Calculated properties

PBEsol run on AgPt₄La (space group #216) finished: formation energy = -0.69 eV per atom
HSE06 run on Al₂CuNi (space group #123) finished: formation energy = -0.48 eV per atom
r²SCAN run on NbVCu2Ge4 (space group P4mm) finished: formation energy = -0.19 eV per atom
MS0 run on Ru₂Mn₂YLaP₄ (space group #21) finished: formation energy = -0.85 eV per atom
LDA+SOC run on InCuZnZr (space group #216) finished: formation energy = -0.19 eV per atom
AM05 run on Al₄SrBa (space group #216) finished: formation energy = -0.22 eV per atom
r²SCAN+D3(BJ) run on rhombohedral GaLaO₃ finished: formation energy = -3.02 eV per atom
PBEsol run on Mo₂Nb₂SSe₇ (space group #156) (remark: doubtful: it includes the strain energy of another functional's geometry) finished: formation energy = -0.78 eV per atom
MS-PBEl run on Hf₄N (space group #65) finished: formation energy = -0.71 eV per atom
SCAN run on Mg3Cd2Se5 (space group I-4m2) finished: formation energy = -1.14 eV per atom
r²SCAN run on SnHg₄S₄Te (space group #160) finished: formation energy = -0.14 eV per atom
SCAN+rVV10 run on ZrMg₃ (space group #123) finished: formation energy = 0.00 eV per atom
rVV10 run on SnCdS₃ (space group #148) finished: formation energy = -0.55 eV per atom
HSE06 run on GaIn₄N₅ (space group #12) finished: formation energy = 0.25 eV per atom
PBEsol run on SnPd₂Cu (space group #225) finished: formation energy = -0.42 eV per atom
TM run on Al₅IrTi₂ (space group #21) finished: formation energy = -0.48 eV per atom